DFT results

With r2SCAN, we obtain for an O atom (bonded to 1 In, 1 Ga and 2 Zn; 3.59 Å from the defect) at an O vacancy holding one H (charge -1; as H on metal; the missing O was bonded to 1 In and 2 Zn; nearest metals Zn at 1.9 Å, Zn at 2.3 Å, Zn at 2.9 Å, In at 2.9 Å and Zn at 3.3 Å) in amorphous mixed oxide of indium, gallium and zinc in the atomic proportions 1:1:2 (remark: not checked against measurements; a learned potential made the glass; it may ionize in a larger cell; metals trap two of the electrons, and in HSE06 such forms are almost never as stable as charge +1; includes a lasting rearrangement of the glass; without the cell's charged background, about 0.2 eV higher per unit of positive charge; with the core hole its sign may differ) an initial-state O 1s core-level binding energy shift relative to the O average in the defect-free film of 0.25 eV and an initial-state O 1s core-level shift (CLS) from the same atom's binding energy in the pristine structure of 0.18 eV.
Calculations on dissociative electron attachment to gas-phase TiCl₃I yielding TiCl₂I⁻ + Cl with ωB97M-V//ωB97X-D3(BJ) (remark: not checked against measurements; unsure, as CCSD(T) disagrees) yield an Eth (thermochemical, 0 K) of 1.17 eV.
Calculations on adsorbed SiH₄ on fluorinated bixbyite-phase Y₂O₃(111) with a bridging F density of 3.1 nm⁻² (adsorbed as the whole molecule, 0.52 per square nanometre) with ωB97M-V//r2SCAN+rVV10 (remark: not checked against measurements) yield an E_ads (negative for stable adsorption) of -0.64 eV.
With rev-vdW-DF2, we obtain for the reaction Pt(MeCp)(CH3)3(g) + 1/3 Si3H8(g) → PtSi(s) + cyclo[C(CH2)CHCHCHCH](g) + 3/2 C2H4(g) + 10/3 H2(g) (remark: this method missed its lab check, putting depositions too far uphill) a ZPE-uncorrected reaction energy (electronic energies only) of 0.03 eV, a reaction free energy ΔG(T = 200 °C, pi = 1 bar for each gas) of -3.09 eV, a reaction free energy ΔG(T = 300 °C, pi = 1 bar for each gas) of -3.63 eV and a reaction free energy ΔG(T = 400 °C, pi = 1 bar for each gas) of -4.17 eV.